First-principles data

| Compound | Case | Functional | Remark | log10 of the reactive sticking coefficient at 300 °C, neglecting site blocking by the layer |
|---|---|---|---|---|
| conversion of adsorbed HCHO to adsorbed CH2 plus adsorbed oxygen on Ru(0001) covered beforehand by 1.3 COD per nm² | 1.59 nm² cell, cod: 1,5-cyclooctadiene | harmonic transition-state theory on r2SCAN+rVV10//rev-vdW-DF2 | the same calculation in rev-vdW-DF2 missed its lab check on clean surfaces' barriers; any barrier to entering the layer is left out | 0.0 |